DFT results

At the GGA-PBEsol level, neutral interstitial Te (Te_i) in Pb2SeTe (space group Pmm2, no. 25) (32-atom host supercell, chemical potentials taken from the elemental phases) shows a ΔE_f of 1.57 eV.